Simulation summary

(100) CaRhCoP2 surface (I-4m2), film thickness 3.9 Å; HSE; electronic density of states near the Fermi level (within about 0.2 eV): 0.295 states/eV per atom; spin polarization near the Fermi level: 0.64 %; largest atomic spin magnetic moment: 1.357 μ_B